{"formula": "hydroxylated monoclinic HfO2 (001) facet with 7.6 μ-OH groups per nm²", "case": "surface O atom (bonded to 2 Hf, and to Cl of the adsorbate; level with the adsorbate-free surface's top heavy atom) beside reacted ClF3 (split into ClF2 (on Hf and O) and F (on Hf)), surface coverage 0.95 nm⁻²", "xc": "PBEsol ΔSCF on r²SCAN+rVV10 geometries", "remark": "its lab check passed, but had no case like this; other products may be lower; less sure, as electrons probably drifted into a level that the hole pulls down", "core-level O 1s binding energy (from the vacuum level of the adsorbate-free surface, calibrated to one measured line) [eV]": 538.70, "core-level O 1s binding-energy shift (relative to the substrate's own line) [eV]": 3.30}
{"formula": "(101) face of alpha-cristobalite SiO2 carrying 4.9 hydroxyls per square nanometre as single silanols", "case": "surface O atom (bonded to Si, and to V of the adsorbate; 0.3 Å below the adsorbate-free surface's top heavy atom) beside the adsorbed product of the step O-V(NMe2)3* + H2O → O-V(NMe2)2(OH)* + HNMe2 (earlier: V(NMe2)4 binds at O-H and loses NMe2 as HNMe2), surface coverage 0.61 nm⁻²", "xc": "r²SCAN ΔSCF on r²SCAN+rVV10 geometries", "remark": "its lab check passed, but had no case like this; the product may have lower forms", "core-level O 1s binding energy (from the vacuum level of the adsorbate-free surface, calibrated to one measured line) [eV]": 536.68, "core-level O 1s binding-energy shift (relative to the substrate's own line) [eV]": -1.30, "initial-state part of the O 1s shift (relative to the substrate's own line) [eV]": -0.39, "final-state (screening) part of the O 1s shift (relative to the substrate's own line) [eV]": -0.91}
{"formula": "pristine (110) facet of rutile-type TiO2", "case": "surface O atom (bonded to 2 Ti, and to Zn of the adsorbate; level with the adsorbate-free surface's top heavy atom; one of 2 alike) beside the adsorbed product of the step ZnEt2 → ZnEt* + Et*, surface coverage 0.87 nm⁻²", "xc": "HSE06 ΔSCF on r²SCAN+rVV10 geometries", "remark": "its lab check passed, but had no case like this; the product may have lower forms", "core-level O 1s binding energy (from the vacuum level of the adsorbate-free surface, calibrated to one measured line) [eV]": 535.63, "core-level O 1s binding-energy shift (relative to the substrate's own line) [eV]": -0.51}
{"formula": "hydroxylated α-Al2O3(0001) surface with 5.1 terminal and 5.1 bridging OH groups per nm²", "case": "O atom (bonded to H and C; accepting an H bond from O, donating an H bond to O) of intact adsorbed acetylacetone (enol), surface coverage 0.73 nm⁻²", "xc": "PBEsol ΔSCF on r²SCAN+rVV10 geometries", "remark": "a bond of the surface opens", "core-level O 1s binding energy (from the vacuum level of the adsorbate-free surface, calibrated to one measured line) [eV]": 539.36, "core-level O 1s binding-energy shift (relative to the substrate's own line) [eV]": 2.85}